r²SCAN gives Li6TiSi (P4/nmm) a formation energy of -0.14 eV atom⁻¹.
HSE gives the thallium lanthanum oxide TlLaO3 (No. 62) a formation energy of -2.04 eV atom⁻¹.